Simulation summary

formula, symmetry, case, functional, remark, lowest optical phonon at the zone centre (negative if imaginary) [cm⁻¹]
hexagonal BN, -, -1.6% uniaxial strain along [11-20], GFN1-xTB (tight binding), -, 18.66
RuIr₂Si₆, P3̄m1, -, MACE-MPA-0 (machine-learned potential), -, 22.24
ScInAl₂N₄, P4̄2m, -, PET-OMAD-S+D3(BJ) (machine-learned potential), -, 172.8
wurtzite CuCl, -, -2% uniaxial strain along [1-100], PBE, -, 35.11
Cd6S2SeTe3, Cm, -, PET-MAD-S 1.6 (machine-learned potential), -, 26.81
Ca₃NF₃, Pm3̄m, -, PET-MAD-S 1.6 (machine-learned potential), -, 144.9
MoSiC₂, P3m1, +3% biaxial strain in the (10-10) plane, r2SCAN, -, 166.5
ordered AlSb₀.₇₅P₀.₂₅, P4̄3m, -1% biaxial strain in the (001) plane, PBEsol, -, 63.44
ordered In₀.₅Ga₀.₅Se, R3m, at 6 GPa, SevenNet-0+D3(BJ) (machine-learned potential), -, 34.00
Hg6S2SeTe3, Cm, -, Stillinger-Weber (force field), -, 38.99
IrCo₃, Pm3̄m, on the lattice of TaCo3, r2SCAN, doubtful, 152.9
P, -, "two-dimensional crystal, +1.6% uniaxial strain along a shortest lattice vector, other dimensions held", PBEsol, -, 117.1
Ba₃HfPb₂O₉, P4/mmm, -, MACE-MPA-0 (machine-learned potential), -, 49.47
Sr₂ZrNbO₆, P4/mmm, -, SevenNet-l3i5 (machine-learned potential), -, -128.0
In₂Mn₂N₃Cl₃, P6̄m2, -, PET-OMat-S (machine-learned potential), -, 31.99
ordered AlP₀.₅Sb₀.₅, P4̄m2, -2.4% uniaxial strain along [100], rev-vdW-DF2, -, 94.46